Computed values

Q: What does PBEsol give for Ru8CoRhNi6 [Cm, #8]?
A: The average DOS within approximately ±0.4 eV of the Fermi level is 1.337 states/eV per atom, the spin polarisation near the Fermi level is -0.11 %, the highest spin magnetic moment among all atomic sites is 0.938 μ_B and the mixing energy relative to Ru4RhNi3 and Ru4CoNi3 in the Imm2 structure is 0.653 meV atom⁻¹.